a-Ga2O3, O atom (bonded to 4 Ga at 1.94 to 2.04 Å), defect-free, melt-quenched sample 4 by LAK on r²SCAN geometries (remark: such values missed their lab check; a learned potential made the glass) -> ¹⁷O C_Q 2.28 MHz
amorphous In-Ga-Zn oxide (In:Ga:Zn = 1:2:1), Zn atom (bonded to 4 O; 3.49 Å from the defect) at an O vacancy holding one H (charge -1; as H on metal; the missing O was bonded to 1 In, 1 Ga and 1 Zn; nearest metals In at 2.0 Å, Zn at 2.1 Å, Ga at 2.6 Å, Ga at 3.2 Å and Zn at 3.5 Å) by LAK on r²SCAN geometries (remark: such values missed their lab check; a learned potential made the glass; metals trap two of the electrons, and in HSE06 such forms are almost never as stable as charge +1; includes a lasting rearrangement of the glass) -> nuclear quadrupole coupling constant C_Q of ⁶⁷Zn 18.1 MHz
gaseous CoH2F⁻, quartet, anion of: fluorodihydridocobalt by ωB97X-D3(BJ) (remark: a structure keeps a stray imaginary mode) -> zero-point energy 0.265 eV
SiClF3_ad → SiF3_ad + Cl_ad on δ-Ni2Si (100) (Ni-terminated, axes b < a < c) by harmonic transition-state theory on RPBE//rev-vdW-DF2 -> lg(k_rev/s⁻¹) at 300 °C, site-normalised, unit coverages 1.8, log10 γ at 300 °C, γ = reaction probability per gas-surface collision -9.7
polar o-Hf0.5Zr0.5O2 with 6.25% of the cations replaced by Co and 3.12% of the O sites left vacant as compensation, no applied stress, one SQS realization with cell contents Hf15Zr15Co2O62 by r²SCAN+rVV10 -> calculated density 8.003 g cm⁻³, effective polar phonon frequency ω_eff 301 1/cm
ordered Hf0.5Zr0.5O2 (Cmmm, No. 65), arsenic in an interstitial position (As_i) by r²SCAN (remark: the guest may have taken a host atom's site) -> shortest As–O bond length, q = +3 1.75 Å
RuCl2(CO)3_ads → RuCl2(CO)2_ads + CO_ads step on the Ru/Si-terminated surface of CsCl-type RuSi(110) by harmonic transition-state theory on optB88-vdW//rev-vdW-DF2 (remark: the same calculation in rev-vdW-DF2 missed its lab check on barriers) -> log10(k1/s⁻¹), forward step, T = 200 °C 7.8, log10(k1/s⁻¹), forward step, T = 300 °C 8.7, log10(k1/s⁻¹), forward step, T = 400 °C 9.3, lg(k_rev/s⁻¹) at 300 °C, site-normalised, unit coverages 2.2, log10 γ at 300 °C, γ = reaction probability per gas-surface collision 0.0
elementary step O3* → O2* + O* on Ru(0001) precovered with 1.9 cyclopentadienyl groups per nm², in-plane cell area 1.59 nm² by harmonic transition-state theory on r²SCAN+rVV10//rev-vdW-DF2 (remark: the same calculation in rev-vdW-DF2 missed its lab check on clean surfaces' barriers; an adsorbed state may be short-lived; no saddle, as the path falls straight to the products; may be too fast, as any rise to the separated fragments isn't counted; a reactant or product has no intact minimum) -> lg(k_rev/s⁻¹) at 300 °C, site-normalised, unit coverages -14.2
h-BN (monolayer, free-standing), defect: Mo_B by HSE (remark: depends on the cell's size; not checked against measurements) -> energy of formation of the charge-neutral defect, using elemental bcc Mo and α-phase B as references 6.60 eV
AlN (P63mc), wurtzite structure, in shear on (11-20) along [0001], other stresses relaxed by RPBE -> shear stress (true) at 21% applied shear strain 21.3 GPa, shear stress (true) at 24.5% applied shear strain 23.8 GPa
Si dangling bond (backed by three N) near the interface of SiO2 on Si3N4 (model 2), 5.4 Å into the amorphous Si3N4 from interface 1, Fermi level at the VBM of amorphous Si3N4, against H2 molecules by HSE (remark: one site in one model; not checked against measurements) -> defect formation energy at charge +1, measured from the H-passivated configuration of the site -0.41 eV, defect formation energy at charge 0, measured from the H-passivated configuration of the site 1.40 eV
ZnInGaO4 (R3m, No. 160), iron in an interstitial position (Fe_i), modeled as ordered, 1 x 10^20 defects per cm^3 of charge +3 and 5 unpaired spins, ignoring phonon scattering by free carriers, within the RTA at 300 K by HSE06 (partly with r²SCAN force constants) + T-matrix and Boltzmann transport (remark: the same calculation in r2SCAN missed its lab check on dopants that give free carriers; the defect's scattering is probably a little low; leaves out scattering by the defect's spin or reorientation; the real, disordered material conducts heat much less well) -> phonon frequency f_50 at 50% of the accumulated κph 1.2 THz, cutoff phonon mean free path for 50% accumulation of κ_lat 360 nm
amorphous In-Ga-Zn-O (In:Ga:Zn = 10:1:1), In atom (bonded to 6 O at 2.08 to 2.52 Å), defect-free, melt-quenched sample 3 by r²SCAN (remark: such values missed their lab check, which had only other elements; a learned potential made the glass) -> ¹¹⁵In NQCC (C_Q) -233 MHz, asymmetry parameter η of the electric field gradient tensor 0.55
amorphous Si3N4 with surface densities of 4.3 NH2 and 4.3 NH per nm², reaction [C5H7O2]* + RuO4 → [C5H7O2]O2RuO2* at a full inhibitor layer of acetylacetone (enol) (bound by Hacac + NH2* → C5H7O2* + NH3; 3.4 per nm²), less one molecule per cell,, supercell area 1.16 nm², p_gas = 10 Pa by transition-state theory on r²SCAN+rVV10 (remark: not checked against measurements; an unconfirmed saddle; its edge-sharing tetrahedra may be unusually reactive; one patch of a glass that a learned potential made; the product can fall back, so it assumes a further step that takes 1 s; the slab has a lower form; with estimated vibrations) -> log10 of the net rate per site in s⁻¹ at 150 °C, for this reaction in the absence of competing ones 2.8, log10 of the net rate per site in s⁻¹ at 250 °C, for this reaction in the absence of competing ones 2.3, log10 of the net rate per site in s⁻¹ at 350 °C, for this reaction in the absence of competing ones 1.2
the transition state of the gas-phase reaction Hf(CH3O)3Cp + HOSiH2OSiH2OH → Hf(OSiH2OSiH2OH)(CH3O)3 + CpH, singlet path, step 2 of 2; path: direct proton transfer from the second OH; second reactant: a molecular model of a pair of neighbouring silanols; surface modeled: silica by ωB97X-D3(BJ) -> hafnium–carbon distance for the bond that the reaction cleaves 2.96 Å, Mayer bond order of the Hf–C bond broken in the reaction 0.27, H-O distance (shorter bond that the reaction breaks) 1.22 Å, H-O Mayer bond order (shorter bond that the reaction breaks) 0.44, H-O distance (longer bond that the reaction breaks) 2.67 Å, H-O Mayer bond order (longer bond that the reaction breaks) 0.00
cyclo[CH(O)CH2CH2CHCHCH2CH2CH] adsorbed on Rh(111) by rev-vdW-DF2 -> Bader charge on the adsorbate (net) -0.53 e, adsorbate-induced work function change, one adsorbate per 1.01 nm² -1.23 eV, upper end of the adsorbate's harmonic vibrational spectrum 2971 1/cm